| Crystal | Case | Method | Remark | ¹⁷O QCC (C_Q) [MHz] |
|---|---|---|---|---|
| amorphous InGaZnO4 of low density (5.24 g/cm³) | O atom (bonded to 2 In and 1 Ga; to 3 In and 1 Ga without the defect; 3.14 Å from the defect) at an O vacancy holding one H (charge -1; as H on metal; the missing O was bonded to 1 In, 2 Ga and 1 Zn; nearest metals Zn at 1.6 Å, In at 2.0 Å, Ga at 2.3 Å, In at 3.2 Å and Ga at 3.4 Å) | HSE06 on r2SCAN geometries | such values missed their lab check; a learned potential made the glass; it may ionize in a larger cell; metals trap two of the electrons, and in HSE06 such forms are almost never as stable as charge +1 | 4.57 |